Calculated properties

| compound | space group | case | functional | remark | surface energy [J/m2] |
|---|---|---|---|---|---|
| Mg8Ag2In | Imm2 | (010) surface, 21.3 Å film | HSE | doubtful: it includes the strain energy of another functional's geometry | 0.73 |
| orthorhombic MgVO3 | Cmcm | (010) facet, 20.3 Å thick film | r2SCAN+rVV10 | - | 0.98 |
| tetragonal RhAg8 | I4/mmm | (001) facet, 8.1 Å thick film | HSE | doubtful: it includes the strain energy of another functional's geometry | 0.95 |
| MgV4S8 | F-43m | (001) surface, 4.9 Å film | HSE | doubtful: it includes the strain energy of another functional's geometry | 0.25 |
| orthorhombic Pd7SnP2 | Fmmm | (110) facet, 4.0 Å thick film | BEEF-vdW | doubtful: it includes the strain energy of another functional's geometry | 1.05 |
| tetragonal Hf2PdCu | P4/mmm | (110) facet, 6.9 Å thick film | HSE | doubtful: it includes the strain energy of another functional's geometry | 1.78 |
| rhombohedral TaVMoC2 | R3m | (11-20) facet, 7.6 Å thick film | HSE | doubtful: it includes the strain energy of another functional's geometry | 3.24 |
| orthorhombic MgLa2 | Cmcm | (001) facet, 11.4 Å thick film | PBEsol+D3(BJ) | doubtful: it includes the strain energy of another functional's geometry | 1.12 |
| tetragonal Ni2GaSi | P4/mmm | (110) facet, 5.9 Å thick film | MACE-MPA-0 (machine-learned potential) | - | 0.97 |
| hexagonal MgNi | P6_3/mmc | (10-10) facet, 8.6 Å thick film | LDA | doubtful: it includes the strain energy of another functional's geometry | 1.84 |
| monoclinic KAs2 | C2/m | (110) facet, 13.7 Å thick film | LDA | doubtful: it includes the strain energy of another functional's geometry | 0.57 |
| Mg2Pt | I4/mcm | (101) surface, 6.3 Å film | HSE | doubtful: it includes the strain energy of another functional's geometry | 1.18 |
| MgCoB | P4/nmm | (100) surface, 10.5 Å film | HSE | doubtful: it includes the strain energy of another functional's geometry | 2.11 |
| orthorhombic ScPdAg | Cmcm | (001) facet, 10.7 Å thick film | GGA-PBEsol | - | 1.51 |
| orthorhombic Hg2ZnS3 | Cmc2_1 | (100) facet, 18.1 Å thick film | HSE | - | 0.20 |
| ScInSe2 | R3m | (11-20) surface, 7.6 Å film | HISS+SOC | doubtful: it includes the strain energy of another functional's geometry | 0.47 |
| Sc5Co4Cu | P4/mmm | (110) surface, 8.7 Å film | LDA | doubtful: it includes the strain energy of another functional's geometry | 1.86 |
| Ni5Ge | Cmmm | (010) surface, 10.4 Å film | HSE | doubtful: it includes the strain energy of another functional's geometry | 2.01 |
| Rb4GaI5 | I4 | (100) surface, 11.2 Å film | GGA-PBEsol | - | 0.11 |
| tetragonal TaCu2Zn3 | P4/mmm | (110) facet, 6.0 Å thick film | HSEsol+SOC | doubtful: it includes the strain energy of another functional's geometry | 1.93 |
| rhombohedral Mo2GaC | R3m | (11-20) facet, 9.0 Å thick film | N12 | doubtful: it includes the strain energy of another functional's geometry | 2.59 |
| rhombohedral Mg2Pd4AuBi | R-3m | (11-20) facet, 6.8 Å thick film | HSE | doubtful: it includes the strain energy of another functional's geometry | 0.93 |
| orthorhombic strontium trisulfide | Aea2 | (100) facet, 10.1 Å thick film | r²SCAN | - | 0.34 |
| LaCu2GaSn | P4/nmm | (100) surface, 4.4 Å film | HISS | doubtful: it includes the strain energy of another functional's geometry | 1.22 |